Computed values

r2SCAN predicts that an Bi atom dissolved interstitially in amorphous Si3N4 (charge +3, mean over cells' lowest sites) (remark: this method missed its lab check; a learned potential made the glass; the guest binds to a flaw of the glass in some cells) has a distance between Bi and the closest atom of 2.20 angstrom.